Simulation summary

We ran ωB97M-V/SMD//B3LYP-D4 with no outer waters on aqueous [VO(H2PO4)(H2O)4]⁺ (distorted octahedral, doublet, ligand bound by 1 phosphoryl O, protonated at phosphoryl O ×2; ligand, in any protonation state: phosphate) and found that its V IAO atomic charge is 1.43 e, its q_IAO(H₂PO₄ ligand) is -0.63 e, its mean IAO fragment charge per aquo ligand is 0.17 e, its q_IAO(O_oxo) is -0.47 e, its q_IAO(most positive H) is 0.450 e and its Nα − Nβ on V is 1.13. We ran rev-vdW-DF2 on a 5-layer stack of H-MoTe2 in AbA BcB AbA CaC AbA stacking (sites lettered from the bottom, anions in capitals) (remark: not checked against measurements) and found that its fixed lattice constant (a = a_monolayer) is 3.523 Å, its potential step ΔV (upper minus lower vacuum) is 0.6 mV and its perpendicular 2D polarization P⊥ (positive from bottom to top) is 0.005 pC/m. When an ordered monolayer of the phosphonic acid C4H11O3P (R-PO(OH)2 → RPO3H* + H*, R = butyl, H* on a surface anion) on bare GaN(10-10) (2.43 molecules per nm², 2 per cell) is calculated with rev-vdW-DF2 (remark: not checked against measurements; protons moved, so the layer isn't quite the equation's product), the reaction energy per molecule relative to the uncoated surface and gas-phase molecules (negative = favorable) is -5.35 eV and the energy change per unit area on reaction of the gas with the uncoated surface (negative if energy is released) is -13.0 eV/nm². When ZrO₂ (polar orthorhombic, No. 29) doped with La on 3.12% of cation sites and H on 1.56% of anion sites (unstressed, disorder represented by a single Zr₃₁LaO₆₃H quasirandom cell) is calculated with DFT-LDA (remark: not checked against measurements), the computed electronic band gap (counting any defect levels) is 3.81 eV.